Simulation summary

[HSE06] monoclinic Ga2O3, Li–Ca complex (LiGa–CaGa), charge state -2, total spin 1/2, Ga sites with CN = 4 (avg. Ga–O 1.84 Å) and CN = 6 (avg. 2.00 Å), point group ≈ C1: net spin on all the Ca atoms = 0.00 electrons, net spin on all the Ga atoms = -0.01 electrons, net spin on all the Li atoms = 0.00 electrons, net spin on all the O atoms = 1.01 electrons